Simulation summary

[DFT-PBEsol] monoclinic Be2Sn2P3As (space group #5), +2.4% biaxial (001) strain at constant perpendicular cell length (remark: without LO-TO splitting): highest-frequency Γ mode without LO–TO splitting = 533 1/cm